[r²SCAN] Pt3Ag2Au in P-3m1: real permittivity ε′ at 633 nm = -9.0, ε″(633 nm) = 16
[r²SCAN] hexagonal CoHf3Y3Te2 in P-62m, #189: real permittivity ε′ at 633 nm = 8.0, ε″(633 nm) = 14
[r²SCAN] monoclinic In2Ni8Sb in C2/m, #12: real permittivity ε′ at 633 nm = -6.2, ε″(633 nm) = 14
[r²SCAN] hexagonal AuPrGe in P6_3mc, #186: real permittivity ε′ at 633 nm = -4.8, ε″(633 nm) = 19
[r²SCAN] Pt2Ge in Pnma: real permittivity ε′ at 633 nm = 4.1, ε″(633 nm) = 26
[r²SCAN] Ca2Au5Zn4 in Immm: real permittivity ε′ at 633 nm = -13, ε″(633 nm) = 11
[r²SCAN] rhombohedral Au3Ir3RhLa8 in R-3m, #166: real permittivity ε′ at 633 nm = -4.1, ε″(633 nm) = 14
[r²SCAN] Hf8RhCu3 in P4/mmm: real permittivity ε′ at 633 nm = 2.6, ε″(633 nm) = 20
[r²SCAN] cubic IrMnCrSi in F-43m, #216: real permittivity ε′ at 633 nm = 18, ε″(633 nm) = 16
[r²SCAN] Mg4Pd15Sb in P4/mmm: real permittivity ε′ at 633 nm = -6.1, ε″(633 nm) = 21
[r²SCAN] orthorhombic CuPt2Ge in Fmmm, #69: real permittivity ε′ at 633 nm = 1.6, ε″(633 nm) = 20
[r²SCAN] monoclinic CuIrRh6 in C2/m, #12: real permittivity ε′ at 633 nm = -36, ε″(633 nm) = 32
[r²SCAN] tetragonal Au4YLa3 in P4/mmm, #123: real permittivity ε′ at 633 nm = -4.5, ε″(633 nm) = 15
[r²SCAN] hexagonal GaRhSc in P-62m, #189: real permittivity ε′ at 633 nm = 2.0, ε″(633 nm) = 12
[r²SCAN] La8RuAg2 in C2/m: real permittivity ε′ at 633 nm = -8.5, ε″(633 nm) = 20
[r²SCAN] orthorhombic IrMg in Cmmm, #65: real permittivity ε′ at 633 nm = -3.2, ε″(633 nm) = 20
[r²SCAN] orthorhombic NbTa2ZrB4 in Pmm2, #25: real permittivity ε′ at 633 nm = 1.7, ε″(633 nm) = 19
[r²SCAN] rhombohedral VNbC2 in R-3m, #166: real permittivity ε′ at 633 nm = 3.9, ε″(633 nm) = 14
[r²SCAN] Mg2Rh4AlSi in P4/mmm: real permittivity ε′ at 633 nm = -0.84, ε″(633 nm) = 18
[r²SCAN] tetragonal AuCu3Sr2Ge4 in P-4m2, #115: real permittivity ε′ at 633 nm = -8.7, ε″(633 nm) = 8.5
[r²SCAN] Pd2Pt3Cu4 in C2/m: real permittivity ε′ at 633 nm = -13, ε″(633 nm) = 22
[r²SCAN] monoclinic Pd8AsS2 in C2/m, #12: real permittivity ε′ at 633 nm = 0.19, ε″(633 nm) = 15
[r²SCAN] trigonal EuCdO2H2Cl2 in P3m1, #156: real permittivity ε′ at 633 nm = 3.8, ε″(633 nm) = 0.48
[r²SCAN] BaIn6Sn2 in P4/mmm: real permittivity ε′ at 633 nm = -24, ε″(633 nm) = 27
[r²SCAN] monoclinic Bi2SnPd8 in C2/m, #12: real permittivity ε′ at 633 nm = -7.3, ε″(633 nm) = 20
[r²SCAN] rhombohedral Zn2Au4CaSr in R-3m, #166: real permittivity ε′ at 633 nm = -12, ε″(633 nm) = 9.2
[r²SCAN] monoclinic AuPdSe4 in P2/m, #10: real permittivity ε′ at 633 nm = 4.6, ε″(633 nm) = 15
[r2SCAN+rVV10] La4GeSbTe2 in P2/m: real permittivity ε′ at 633 nm = 7.3, ε″(633 nm) = 6.7
[r2SCAN+rVV10] monoclinic Bi5Au2Sr4 in P2/m, #10: real permittivity ε′ at 633 nm = -5.1, ε″(633 nm) = 12
[r²SCAN] tetragonal Al3Ru2Ni in P4/mmm, #123: real permittivity ε′ at 633 nm = -1.3, ε″(633 nm) = 10
[r²SCAN] MgPd5Cu4 in P4/mmm: real permittivity ε′ at 633 nm = -9.2, ε″(633 nm) = 19
[r²SCAN] tetragonal Zn2Ni2Y in I4/mmm, #139: real permittivity ε′ at 633 nm = -8.5, ε″(633 nm) = 15